Simulation summary

r2SCAN gives the (001) surface of MgRhAu (P4/nmm) a work function Φ of 4.6 eV.
r2SCAN+rVV10 gives Li3TcO5 (lithium technetium oxide) (P1) a net spin moment of 0.0 Bohr magnetons per atom.